Calculated properties

ZrTaGa4 (space group P6/mmm) by LDA → density of states within about 0.2 eV of the Fermi level 0.827 states/eV per atom